crystal & space group & system & functional & remark & result \\
\hline
monoclinic Rb$_{4}$RhO$_{4}$ & C2/m, monoclinic & - & vdW-DF-cx & - & V/N 20.7 Å3/atom \\
monoclinic InBiSb$_{2}$Ga$_{2}$Te$_{9}$ & Cm, monoclinic & - & PET-OMat-S (machine-learned potential) & doubtful: it includes the strain energy of another functional's geometry & energy relative to the composition-weighted average of Bi$_{2}$Sb$_{2}$Ga$_{2}$Te$_{9}$ and In$_{2}$Sb$_{2}$Ga$_{2}$Te$_{9}$ in their C2/m forms 17.49 meV/atom \\
rhombohedral YSc$_{5}$InN$_{7}$ & R3m, rhombohedral & neutral Sc vacancy (site 4 of 5), 42-site supercell & r2SCAN meta-GGA & - & average outward movement of the atoms coordinating the defect site 0.162 Å; largest atomic shift in the host crystal 0.165 Å \\
(100)-oriented tetragonal Zr$_{6}$AuAg surface & I4/mmm, tetragonal & 6.7 Å thick & r2SCAN meta-GGA & - & mean distance to the closest neighbouring atom 2.963 Å; vertical distance between the film's topmost and bottommost nuclei 4.558 Å; minimum atomic pair distance r$_{min}$ 2.843 Å \\
tetragonal In$_{5}$GaS$_{8}$ & I$\bar{4}$, tetragonal & neutral In self-interstitial, relative to the pure elements, supercell of 28 atoms & optB88-vdW & doubtful: it includes the strain energy of another functional's geometry & defect formation enthalpy ΔH$_{f}$ 1.01 eV \\
Ruddlesden-Popper Ba2SnO4 & I4/mmm & Au substituting for Sn, 1 in 5 & BLYP+D3(BJ) & - & net spin magnetisation per cell 1 μB; maximum atom-resolved spin moment 0.352 μB \\
monoclinic SrN & C2/m, monoclinic & C substitutional on N (6-fold site), substituted fraction x = 1/16 & DFT (PBEsol) & - & near-Fermi-level density of states (DOS, window half-width ≈ 0.4 eV) 0.624 states/eV per atom \\
trigonal NbW$_{3}$S$_{3}$Se$_{5}$ & P3m1, trigonal & Cl substitutional on S (site 1 of 3), substituted fraction x = 1/9 & r2SCAN+D3(BJ) & - & ΔE$_{sub}$ 1.05 eV \\
(001)-oriented orthorhombic RuNiAl surface & Cmcm, orthorhombic & 9.4 Å thick & DFT-LDA & - & near-Fermi-level density of states (DOS, window half-width ≈ 0.2 eV) 1.057 states/eV per atom \\
InAl2BP4 & R3m & neutral B vacancy, 32-atom cell & HISS & - & theoretical largest gap near E$_{F}$ 0.702 eV; theoretical HOMO-LUMO gap 0.000 eV; net spin magnetisation per cell 1 μB; maximum atom-resolved spin moment 0.231 μB \\
(110)-oriented tetragonal Fe$_{8}$Ir surface & I4/mmm, tetragonal & 12.1 Å thick & DFT (PBEsol) & - & near-Fermi-level density of states (DOS, window half-width ≈ 0.2 eV) 1.039 states/eV per atom; spin polarisation in the vicinity of the Fermi level 7.04 %; maximum atom-resolved spin moment 2.793 μB \\
BaCo$_{2}$N$_{2}$ & - & (101)-oriented slab, thickness ≈ 8 Å, indices referred to the ordered cell, Cu substituted for the outermost Co & r2SCAN meta-GGA & doubtful & maximum atom-resolved spin moment 1.809 μB \\
(111)-oriented cubic TiRh$_{3}$ surface & Pm$\bar{3}$m, cubic & 8.8 Å thick & r2SCAN meta-GGA & - & surface energy γ 2.30 J m⁻² \\
Ni3CoPt2 & Pm & - & HSE06 hybrid DFT & doubtful: it includes the strain energy of another functional's geometry & energy relative to the composition-weighted average of NiPt and NiCo in their P2/m forms -83.27 meV/atom \\
triclinic Hf$_{5}$Ta$_{2}$C$_{7}$ & P$\bar{1}$, triclinic & neutral Hf antisite on the Ta site, relative to the pure elements, supercell of 28 atoms & HSE06 hybrid DFT & doubtful: it includes the strain energy of another functional's geometry & defect formation enthalpy ΔH$_{f}$ -0.51 eV \\
ReB2-type RuB$_{2}$ & P6$_{3}$/mmc, hexagonal & - & HSE06 hybrid DFT & doubtful: it includes the strain energy of another functional's geometry & heat of formation -0.35 eV atom⁻¹ \\
tetragonal Ca$_{2}$Pd$_{4}$Ga$_{3}$Sn & P$\bar{4}$m2, tetragonal & neutral Sn antisite on the Pd site (site 2 of 3), relative to the pure elements, supercell of 30 atoms & r2SCAN meta-GGA & - & defect formation enthalpy ΔH$_{f}$ 1.29 eV \\
monoclinic CuAlSSe & Cc, monoclinic & As substitutional on S, substituted fraction x = 1/10 & r2SCAN+D3(BJ)-ATM & - & theoretical largest gap near E$_{F}$ 1.860 eV; theoretical HOMO-LUMO gap 0.000 eV \\
orthorhombic La$_{3}$ScO$_{6}$ & Amm2, orthorhombic & neutral La vacancy (site 2 of 2), relative to the pure elements, supercell of 30 atoms & HSE06 hybrid DFT & doubtful: it includes the strain energy of another functional's geometry & defect formation enthalpy ΔH$_{f}$ 14.06 eV \\
(11$\bar{2}$0)-oriented hexagonal Y$_{2}$CS surface & P6$_{3}$/mmc, hexagonal & 5.5 Å thick & DFT-LDA & doubtful: it includes the strain energy of another functional's geometry & surface energy γ 1.90 J m⁻² \\
hexagonal TaNi$_{3}$ & P6$_{3}$/mmc, hexagonal & - & GAM & - & near-Fermi-level density of states (DOS, window half-width ≈ 0.4 eV) 0.635 states/eV per atom \\
(100)-oriented orthorhombic ZrIrP surface & Pnma, orthorhombic & 13.0 Å thick & r2SCAN+SOC & - & E$_{vac}$ − E$_{F}$ 4.53 eV \\
tetragonal BeGeAs$_{2}$ & I$\bar{4}$2d, tetragonal & - & DFT (PBEsol) & - & V/N 19.6 Å3/atom \\
Pt5Sn & C2/m & (100) surface, 12.5 Å film & DFT (PBEsol) & - & theoretical E$_{gap}$ 0.00 eV \\
tetragonal RhCo$_{3}$Al$_{4}$ & P4/mmm, tetragonal & Ru substitutional on Rh, substituted fraction x = 1/4 & WC & doubtful: it includes the strain energy of another functional's geometry & ΔE$_{sub}$ 0.69 eV \\
V$_{2}$GaC MAX phase & - & Ni substitutional on Ga, substituted fraction x = 1/8 & HSE06 hybrid DFT & - & near-Fermi-level density of states (DOS, window half-width ≈ 0.4 eV) 0.386 states/eV per atom \\
monoclinic TiHf$_{2}$NbC$_{4}$ & P2/m, monoclinic & neutral Hf vacancy (site 2 of 2), 32-site supercell & r2SCAN meta-GGA & - & average outward movement of the atoms coordinating the defect site 0.080 Å; largest atomic shift in the host crystal 0.089 Å \\
monoclinic SrLa$_{5}$Au$_{6}$ & C2/m, monoclinic & Ga substitutional on Au (next to 6 Au, 6 La and 2 Sr), substituted fraction x = 1/18 & DFT (PBEsol) & - & near-Fermi-level density of states (DOS, window half-width ≈ 0.4 eV) 0.810 states/eV per atom \\
monoclinic KEuPdO$_{3}$ & C2/m, monoclinic & Pb substitutional on Eu, substituted fraction x = 1/6 & PBE0-1/3 & - & theoretical largest gap near E$_{F}$ 2.122 eV; theoretical HOMO-LUMO gap 2.122 eV; net spin magnetisation per cell 29 μB; maximum atom-resolved spin moment 5.971 μB \\
(110)-oriented orthorhombic CrAl surface & Imma, orthorhombic & 6.1 Å thick & PBEsol+SOC & doubtful & magnetic moment per atom 0.38 μ_B/atom \\
(110)-oriented tetragonal Ti$_{4}$TaRu$_{3}$Al$_{2}$ surface & P4mm, tetragonal & 6.4 Å thick & DFT (PBEsol) & - & surface energy γ 2.21 J m⁻² \\
orthorhombic Tl$_{2}$HgSe$_{2}$ & Pbam, orthorhombic & - & DFT (PBEsol) & - & electron band mass 0.28 mₑ \\